Calculated properties

compound  space group  case  functional  remark  maximum zone-center phonon frequency (no LO-TO splitting) [cm-1]
Mn2AlB2 MAB phase  -  +1% isotropic strain within the (001) plane  r2SCAN  without LO-TO splitting  894
KB2NbO6  R-3  -  r2SCAN  without LO-TO splitting  1224